Nb5FeSn2 (space group I4/mcm, #140) was studied in DFT (PBE), where its highest spin magnetic moment among all atomic sites equals 1.400 μB. Ca2FeTl2O6 (space group Cmce) was studied in r2SCAN meta-GGA, where its highest spin magnetic moment among all atomic sites equals 3.900 μB. A freestanding sheet of Zr2Se3S3 (in-plane strain: +1%, biaxial) was studied in DFT (PBE) (remark: doubtful), where its ionization energy equals 5.24 eV. Within DFT (PBE), Ga2PAs (space group Cm) is found to have a mean bond length between the Ga site and its 4 nearest neighbours of 2.436 Å. Within HSE06@PBE, CdSbAlS4 (space group I-4, #82) (at p = 3 GPa) is found to have a theoretical bandgap energy of 0.58 eV. Within PET-OMat-S (machine-learned potential), Y2FeAlO6 (space group P4/mmm, #123) is found to have a V/N of 10.5 Å3/atom. Within DFT (PBEsol), In2GeSiO7 (space group Cm, #8) (uniaxial [100] strain of +0.75%) is found to have a V/N of 12.5 Å3/atom. Ga3AsSb2 (space group I-4m2, #119) was studied in DFT (PBE), where its heat of formation equals -0.21 eV/atom. ScCu2InO4 (space group P-3m1, #164) was studied in DFT (PBEsol), where its V/N equals 13.1 Å3/atom. Cd4Hg2SeS5 (space group P3m1, #156) (+1.5% (11-20) biaxial strain) was studied in HSEsol (remark: doubtful: it includes the strain energy of another functional's geometry), where its strain energy equals 4.409 meV per atom. Within optB88-vdW, CaHgSn2 (space group P4/mmm, #123) is found to have a heat of formation of -0.55 eV/atom. Er2CuAl3 (space group R-3m) (-1.6% uniaxial strain along [0001]) was studied in DFT-LDA, where its net spin moment equals 0.81 μ_B/atom. Within DFT (PBEsol), WTeS6 (space group P4/mmm, #123) is found to have a V/N of 28.7 Å3/atom. Within DFT-LDA, TlAlTe2 (space group I4/mcm, #140) is found to have a bulk modulus of 33 GPa. Within r2SCAN meta-GGA, wurtzite boron nitride is found to have a unit cell dimension a of 2.547 Å, a c-axis length of 4.212 Å, a D_calc of 3.485 g/cm³ and an average nearest-neighbour interatomic distance of 1.562 Å. In experiments on it, a = 2.55 Å (wurtzite, 300 K) and the density is 3.49 g/cm³ (wurtzite, calculated from X-ray data). ScSbSe2Te (space group R3m, #160) (+1.6% (0001) biaxial strain) was studied in PBE+D3(BJ), where its V/N equals 26.9 Å3/atom. Within rVV10, 2H-tungsten disulfide (space group P6_3/mmc, #194) is found to have a lowest optical phonon frequency at Γ (imaginary shown as negative) of 25.25 cm⁻¹. Cd2SSe (space group P-4m2, #115) (-1.2% (001) biaxial strain) was studied in DFT (PBE), where its conduction-band effective mass equals 0.08 mₑ. Within DFT (PBEsol), NaCd (space group Pmmn) (+2.4% uniaxial strain along [100]) is found to have a longest Na bond length in the first coordination shell of 3.456 Å and a mean transverse strain ε_trans of -0.467 %. K2HgTiTe4 (space group I-42m) (-4.5% biaxial strain in the (001) plane, other dimensions held) was studied in DFT (PBE), where its lowest optical phonon frequency at Γ (imaginary shown as negative) equals 31.68 cm⁻¹. AlB2-type niobium diboride (uniaxial [1-100] strain of +1%) was studied in r2SCAN meta-GGA, where its unit cell dimension a equals 3.124 Å, its c-axis length equals 3.310 Å, its D_calc equals 6.833 g/cm³, its average nearest-neighbour interatomic distance equals 2.009 Å, its minimum first-shell distance around B equals 1.793 Å and its longest B bond length in the first coordination shell equals 1.810 Å. Experimentally, unstrained NbB2 (hexagonal, P6/mmm) has a = 3.1, c = 3.3 Å and a density of 6.97 g/cm³. hafnium silicate (space group Cmmm, #65) was studied in WC, where its theoretical E_g^dir equals 1.841 eV. Within PET-OMAD-S (machine-learned potential), In4AlAsSb4 (space group R3m, #160) is found to have a V/N of 32.2 Å3/atom. Within rev-vdW-DF2, germanium monoxide (space group Cmc2_1, #36) (at p = 2 GPa) is found to have a conduction-band effective mass of 0.35 mₑ.